{"compound": "WTi4C4N", "space_group": "R-3m", "method": "r2SCAN", "cell volume per atom [Å^3/atom]": 10.0}